r2SCAN+rVV10 predicts that Rb2BeHfSe4 (space group Fddd) has an E_form of -1.3 eV per atom.

DFT-r2SCAN gives PdScAs (space group P2₁/m) an E_form of -1.2 eV per atom.

r2SCAN+rVV10 predicts that Ca3MgI2Br6 (space group C2/m) has an E_form of -2.0 eV per atom.

DFT-r2SCAN gives BiBa₂CsO₅ (space group Immm) an E_form of -2.1 eV per atom.